formula; space group; method; result
Li4Au2CdAl; P-4m2; r²SCAN; "V_zz at the Au nucleus 6.81 ×10²¹ V/m²; quadrupole asymmetry parameter for gold 0.70; modulus of the gold nuclear quadrupole coupling e²Qq/h 90.1 MHz; position of the highest-frequency peak in the gold NQR spectrum 48.6 MHz"
cobalt iridium telluride CoIrTe4; P2/m; r2SCAN+rVV10; "V_zz at the Ir nucleus 4.27 ×10²¹ V/m²; quadrupole asymmetry parameter for iridium 0.08"
Pt2AuZn7; P3m1; r²SCAN; "V_zz at the Au nucleus 14.1 ×10²¹ V/m²; quadrupole asymmetry parameter for gold 0.00; modulus of the gold nuclear quadrupole coupling e²Qq/h 187 MHz; position of the highest-frequency peak in the gold NQR spectrum 93.5 MHz"
Ta-Rh-Pt compound Ta2RhPt; P4/mmm; r²SCAN; "V_zz at the Pt nucleus -9.15 ×10²¹ V/m²; quadrupole asymmetry parameter for platinum 0.00"
copper mercury zinc fluoride CuHgZnF6; C2/c; r2SCAN+U; "V_zz at the Hg nucleus -22.4 ×10²¹ V/m²; quadrupole asymmetry parameter for mercury 0.13"
Y-Pt-Ag compound YPt2Ag; P4/mmm; r²SCAN; "V_zz at the Pt nucleus 16.8 ×10²¹ V/m²; quadrupole asymmetry parameter for platinum 0.83"
Pd-Pt-Bi compound PdPt2Bi4; C2/m; r2SCAN+rVV10; "V_zz at the Pt nucleus -2.84 ×10²¹ V/m²; quadrupole asymmetry parameter for platinum 0.41"
Li2Sc2PdPtAl2; P-4m2; r²SCAN; "V_zz at the Pt nucleus 3.47 ×10²¹ V/m²; quadrupole asymmetry parameter for platinum 0.00"
lanthanum gold aluminum selenide La2AuAlSe5; Cmc2_1; r2SCAN+rVV10; "V_zz at the Au nucleus 36.2 ×10²¹ V/m²; quadrupole asymmetry parameter for gold 0.31; modulus of the gold nuclear quadrupole coupling e²Qq/h 479 MHz; position of the highest-frequency peak in the gold NQR spectrum 243 MHz"
Sr-Ir-Au-Ga compound SrIrAuGa2; P4/nmm; r²SCAN; "V_zz at the Ir nucleus -6.93 ×10²¹ V/m²; quadrupole asymmetry parameter for iridium 0.00"
Mn-Ir compound Mn3Ir; Pmmn; r²SCAN; "V_zz at the Ir nucleus 9.30 ×10²¹ V/m²; quadrupole asymmetry parameter for iridium 0.33; modulus of the iridium nuclear quadrupole coupling e²Qq/h 184 MHz; position of the highest-frequency peak in the iridium NQR spectrum 93.5 MHz"
scandium iridium silicide Sc2IrSi; P2_1/m; r²SCAN; "V_zz at the Ir nucleus -20.0 ×10²¹ V/m²; quadrupole asymmetry parameter for iridium 0.68; modulus of the iridium nuclear quadrupole coupling e²Qq/h 395 MHz; position of the highest-frequency peak in the iridium NQR spectrum 212 MHz"
Sr-Mg-Au-Sn compound SrMg2AuSn; I4mm; r²SCAN; V_zz at the Mg nucleus -0.09 ×10²¹ V/m²
Sr-Pt-Au compound Sr4Pt2Au; R-3m; r²SCAN; "V_zz at the Pt nucleus -2.71 ×10²¹ V/m²; quadrupole asymmetry parameter for platinum 0.00; V_zz at the Au nucleus -2.19 ×10²¹ V/m²; quadrupole asymmetry parameter for gold 0.00; modulus of the gold nuclear quadrupole coupling e²Qq/h 28.9 MHz; position of the highest-frequency peak in the gold NQR spectrum 14.5 MHz"
cobalt mercury thiocyanate (HgCo(SCN)4); I-4; r²SCAN; V_zz at the C nucleus -3.47 ×10²¹ V/m²
HgN2I2; C2/m; r2SCAN+rVV10; "V_zz at the Hg nucleus 10.2 ×10²¹ V/m²; quadrupole asymmetry parameter for mercury 0.00; modulus of the mercury nuclear quadrupole coupling e²Qq/h 95.0 MHz; position of the highest-frequency peak in the mercury NQR spectrum 47.5 MHz"
Pd3Au3Zn2; P-62m; r²SCAN; "V_zz at the Au nucleus -6.82 ×10²¹ V/m²; quadrupole asymmetry parameter for gold 0.06"
Co-Ir compound Co2Ir; Pnma; r²SCAN; "V_zz at the Ir nucleus 2.77 ×10²¹ V/m²; quadrupole asymmetry parameter for iridium 0.70; modulus of the iridium nuclear quadrupole coupling e²Qq/h 54.6 MHz; position of the highest-frequency peak in the iridium NQR spectrum 29.4 MHz"
thorium gold silicide Th2AuSi3; P-6m2; r²SCAN; "V_zz at the Th nucleus -5.08 ×10²¹ V/m²; quadrupole asymmetry parameter for thorium 0.00; modulus of the thorium nuclear quadrupole coupling e²Qq/h 382 MHz; position of the highest-frequency peak in the thorium NQR spectrum 115 MHz; V_zz at the Au nucleus 29.4 ×10²¹ V/m²; quadrupole asymmetry parameter for gold 0.00"
Ba-Pt-In-Ga compound Ba2Pt6InGa; R-3m; r²SCAN; "V_zz at the Pt nucleus 25.9 ×10²¹ V/m²; quadrupole asymmetry parameter for platinum 0.66"
IrPdAs; P4/nmm; r²SCAN; "V_zz at the Ir nucleus 6.99 ×10²¹ V/m²; quadrupole asymmetry parameter for iridium 0.00; modulus of the iridium nuclear quadrupole coupling e²Qq/h 138 MHz; position of the highest-frequency peak in the iridium NQR spectrum 68.9 MHz"
yttrium gold tin telluride YAuSnTe3; Cmcm; r2SCAN+rVV10; "V_zz at the Au nucleus 4.80 ×10²¹ V/m²; quadrupole asymmetry parameter for gold 0.43; modulus of the gold nuclear quadrupole coupling e²Qq/h 63.5 MHz; position of the highest-frequency peak in the gold NQR spectrum 32.7 MHz"
Co-Au-Sn compound CoAuSn4; P4/mmm; r²SCAN; "V_zz at the Co nucleus 0.45 ×10²¹ V/m²; modulus of the cobalt nuclear quadrupole coupling e²Qq/h 4.55 MHz; position of the highest-frequency peak in the cobalt NQR spectrum 0.974 MHz; V_zz at the Au nucleus -0.01 ×10²¹ V/m²"
Y2HfPt4Ga3; P-4m2; r²SCAN; "V_zz at the Hf nucleus 3.32 ×10²¹ V/m²; modulus of the hafnium nuclear quadrupole coupling e²Qq/h 271 MHz; position of the highest-frequency peak in the hafnium NQR spectrum 58.0 MHz"
yttrium gold germanide Y2AuGe; Amm2; r²SCAN; "V_zz at the Au nucleus -10.6 ×10²¹ V/m²; quadrupole asymmetry parameter for gold 0.51; modulus of the gold nuclear quadrupole coupling e²Qq/h 141 MHz; position of the highest-frequency peak in the gold NQR spectrum 73.3 MHz"
YSc2MgPt2; P-3m1; r²SCAN; "V_zz at the Pt nucleus 13.0 ×10²¹ V/m²; quadrupole asymmetry parameter for platinum 0.00"
Sc-Rh-Ir-Sn compound ScRhIrSn; I-4m2; r²SCAN; "V_zz at the Ir nucleus 7.93 ×10²¹ V/m²; quadrupole asymmetry parameter for iridium 0.00; modulus of the iridium nuclear quadrupole coupling e²Qq/h 157 MHz; position of the highest-frequency peak in the iridium NQR spectrum 78.3 MHz"
indium iridium telluride InIr4Te8; F-43m; r2SCAN+rVV10; "V_zz at the Ir nucleus -10.2 ×10²¹ V/m²; quadrupole asymmetry parameter for iridium 0.00; modulus of the iridium nuclear quadrupole coupling e²Qq/h 201 MHz; position of the highest-frequency peak in the iridium NQR spectrum 101 MHz"
ytterbium cobalt osmium oxide Yb2CoOsO6; P-1; r2SCAN+U; "V_zz at the Os nucleus 4.78 ×10²¹ V/m²; quadrupole asymmetry parameter for osmium 0.79"
Tl2CuHgBr5; Cmc21; r2SCAN+rVV10; "V_zz at the Hg nucleus -8.63 ×10²¹ V/m²; quadrupole asymmetry parameter for mercury 0.58"
calcium nickel platinum carbide Ca3Ni6PtC2; R-3m; r²SCAN; V_zz at the C nucleus 0.28 ×10²¹ V/m²
SrHg2; Imma; r²SCAN; "V_zz at the Sr nucleus -0.20 ×10²¹ V/m²; V_zz at the Hg nucleus 31.9 ×10²¹ V/m²; quadrupole asymmetry parameter for mercury 0.07"